First-principles data

At the HSE12s level, trigonal Eu₃Bi₂ in P3̄m1, no. 164 shows a lowest optical phonon at the zone centre (negative if imaginary) of 51.48 cm⁻¹.